formula & space group & case & theory & remark & result \\
\hline
TiCrAs & #189 & neutral As-on-Ti antisite, 27-atom cell, from the pure elements & DFT-HSE06 & doubtful: it includes the strain energy of another functional's geometry & formation energy -1.48 eV \\
Mo2RhNi & I4/mmm & - & DFT-r2SCAN & - & density of states within about 0.2 eV of the Fermi level 0.892 states/eV per atom; mean Fermi velocity 3.684 10⁵ m/s \\
MgSc2Ir & P4/mmm & (110) surface, 17.6 Å film & DFT-PBEsol & doubtful & density of states within about 0.2 eV of the Fermi level 0.664 states/eV per atom \\
ordered Hf$_{0.5}$Ti$_{0.5}$N & #141 & neutral vacant N site, 32-atom cell & WC & - & density of states within about 0.4 eV of the Fermi level 0.401 states/eV per atom \\
MgCdHg$_{2}$Te$_{4}$ & #160 & - & DFT-PBEsol & - & calculated gap between filled and empty levels 0.000 eV \\
Ca$_{3}$Cu$_{4}$Ga$_{4}$ & #217 & (100) slab, 11.2 Å film & DFT-r2SCAN & - & surface energy 1.29 J/m2 \\
PdS & #131 & (101) slab, 12.1 Å film & DFT-r2SCAN & - & mean distance to the nearest neighbour 2.295 Å; distance between the film's outermost nuclei 10.44 Å; shortest distance between two atoms 2.242 Å \\
Sr2MgAg4Ga3 & P-4m2 & neutral Ga interstitial, 30-atom cell, from the pure elements & PET-MAD-S 1.6 (machine-learned potential) & - & formation energy 1.07 eV \\
Pt3Al & Pm-3m & Be substituting for Al, 1 in 8 & DFT-PBEsol & - & substitution energy 1.80 eV \\
Ga$_{2}$B$_{3}$N$_{5}$ & #8 & neutral vacant N site (site 2 of 5), 30-atom cell, from the pure elements & DFT-r2SCAN & - & formation energy 3.03 eV \\
Mg$_{3}$ZrPd$_{4}$ & #123 & neutral vacant Mg site (8-fold site), 32-atom cell & DFT-r2SCAN & - & mean outward shift of the defect site's first shell of neighbours -0.089 Å; largest shift of a host atom 0.105 Å \\
Sc6Te3SeS2 & C2/m & neutral Te vacancy (site 1 of 2), 36-atom cell & DFT-r2SCAN & - & density of states within about 0.4 eV of the Fermi level 0.512 states/eV per atom \\
BaCu$_{2}$Se$_{2}$ & #164 & (11$\bar{2}$0) slab, 8.3 Å film & PET-MAD-S 1.6 (machine-learned potential) & - & surface energy 0.36 J/m2 \\
Co$_{2}$PtNi$_{3}$ & #12 & neutral Pt-on-Co antisite (next to 6 Co and 6 Ni), 36-atom cell & DFT-r2SCAN & - & density of states within about 0.4 eV of the Fermi level 0.987 states/eV per atom; spin polarisation near the Fermi level -70.45 %; net spin moment of the cell 36.4 μB; largest spin moment on one atom 1.983 μB \\
Ca2Al2O5 & Ima2 & - & DFT-r2SCAN & - & volume 11.3 Å³/atom \\
Sc$_{2}$HfIr$_{9}$ & #123 & neutral Ir-on-Sc antisite, 24-atom cell & DFT-r2SCAN & - & mean outward shift of the defect site's first shell of neighbours -0.047 Å; largest shift of a host atom 0.075 Å \\
FeAl$_{6}$ & #63 & Mn replacing Fe, 1 in 4 & DFT (LDA) & - & density of states within about 0.4 eV of the Fermi level 0.323 states/eV per atom \\
wolframite-type ScTaO4 & P2/c & Cr substituting for Sc, 1 in 4 & DFT-r2SCAN & - & substitution energy 4.08 eV \\
ScHfPtPd & #216 & - & DFT-r2SCAN & - & lattice constant a 6.599 Å \\
Hf$_{6}$CuTe$_{2}$ & - & film, in (10$\bar{1}$0) orientation,, about 13 Å thick (on the ordered crystal's own axes), with Ti for the outermost Hf & HISS & - & largest spin moment on one atom 1.516 μB \\
YNbAsO & P4/nmm & - & DFT-PBEsol & - & density of states within about 0.4 eV of the Fermi level 0.409 states/eV per atom \\
delafossite CuGaO2 & R-3m & P substituting for Ga, 25% P & DFT-r2SCAN & - & onset of strong absorption (10 per μm) 2.911 eV; reflectance at 589 nm 21.23 %; refractive index at 589 nm 2.679; extinction coefficient at 589 nm 0.265; refractive index at 193 nm 1.789; extinction coefficient at 193 nm 0.967 \\
BaPtAl6 & P4/mmm & neutral Pt vacancy, 32-atom cell, from the pure elements & PET-MAD-S 1.6 (machine-learned potential) & - & formation energy 4.50 eV \\
Hf$_{2}$Ti$_{2}$N$_{3}$ & #12 & - & SevenNet-0 (machine-learned potential) & without LO-TO splitting & highest zone-center phonon frequency 555 cm-1 \\
ScAg$_{2}$Zn & #63 & (001) slab, 4.6 Å film & DFT-r2SCAN & - & surface energy 1.12 J/m2 \\
ordered Rb$_{0.5}$Na$_{2.5}$As & #71 & (010) slab, 4.5 Å film & r2SCAN+D3(BJ) & - & calculated smallest direct gap 0.716 eV \\
BaLa$_{2}$S$_{4}$ & #63 & neutral vacant S site (next to 3 La), 28-atom cell & r2SCAN+D4 & doubtful: the moment doesn't fit the electron count, so bands are partly filled on this k-mesh & net spin moment of the cell 1.107 μB; largest spin moment on one atom 0.068 μB \\
Zn$_{3}$GeTe$_{2}$F$_{6}$ & #5 & - & DFT-PBEsol & - & formation energy -1.70 eV/atom \\
LaYBi2 & R-3m & (11-20) surface, 11.3 Å film & TM & - & density of states within about 0.2 eV of the Fermi level 0.389 states/eV per atom \\
Sc$_{4}$B$_{7}$C & #191 & far pair & DFT-r2SCAN & - & shortest distance between the two C atoms 3.566 Å \\
D019 Ti$_{3}$Sn & - & (10$\bar{1}$1) slab, 10.3 Å film & DFT-PBEsol & - & surface energy 2.06 J/m2 \\
CuGa2AsSe2 & Cmc21 & (100) surface, 11.9 Å film & DFT-HSE06 & - & mean distance to the nearest neighbour 2.396 Å; distance between the film's outermost nuclei 10.41 Å; shortest distance between two atoms 2.371 Å \\